- monoclinic CFe2SiTb (space group C2/c): r2SCAN (remark: 4f levels left out) calculated bandgap energy 0.00 eV
- CrRuAl3 (space group P4/nmm): r2SCAN maximum magnetic moment on an individual atom 2.54 Bohr magnetons, magnetic polarization J 0.00 T, abs((N_↑ − N_↓)/(N_↑ + N_↓)) at E_F 0.00 %
- TiTl2 (space group C2/m), double counting: fixed, bands: r2scan, kelvin: 600: r2SCAN+DMFT at 600 K with a fixed double counting relative DMFT spectral weight of the magnetic ions at the poorer gap edge (taken as 0 for no gap or a gap set by a wide band) 0.00 %
- MnCr5N3 (space group Cm), no spin: r2SCAN formation energy from the elements -0.20 eV per atom
- tetragonal AsCu3O4 (space group I-42m): r2SCAN average volume per atom 12.0 Å3/atom
- Sc2MnFeRu2 (space group Ama2), (010) surface: r2SCAN work function Φ 3.57 eV
- tetragonal Al4Co8Fe3Zr (space group P4/mmm): r2SCAN average volume per atom 11.9 Å3/atom
- ZrFe5Ge (space group Pmma): r2SCAN (remark: the magnetic order is undecided) maximum magnetic moment on an individual atom 2.83 Bohr magnetons, magnetic polarization J 1.51 T, abs((N_↑ − N_↓)/(N_↑ + N_↓)) at E_F 43 %, magnetic energy difference ΔE = E_other − E_FM (lowest-energy other order) 3 meV per magnetic atom
- rhombohedral Nb4S8Ti (space group R3m): r2SCAN shear modulus 68 GPa, Young's modulus (Y) 163 GPa
- V2Cr4Ga3N3 (space group Cmcm): r2SCAN average volume per atom 11.8 Å3/atom
- rhombohedral Al3B (space group R-3m): r2SCAN net magnetization 0.00 Bohr magnetons per atom
- TcO3 (space group Pm-3m): HSE06 net magnetization 0.05 Bohr magnetons per atom